Simulation summary

SevenNet-0 (machine-learned potential) run on In5NAs3Sb (R3m) finished: lowest q = 0 optical phonon frequency ν_opt (minus sign if imaginary) = 21.27 cm^-1
PET-OMat-S (machine-learned potential) run on triclinic SrCuAgGeS3Se (No. 1) finished: lowest q = 0 optical phonon frequency ν_opt (minus sign if imaginary) = 44.76 cm^-1
HSE06 run on monoclinic potassium strontium zinc sulfide K2SrZn2S4 (No. 12) finished: lowest q = 0 optical phonon frequency ν_opt (minus sign if imaginary) = 55.02 cm^-1
PBEsol run on orthorhombic zinc yttrium nitride ZnY3N (No. 47) finished: lowest q = 0 optical phonon frequency ν_opt (minus sign if imaginary) = 69.80 cm^-1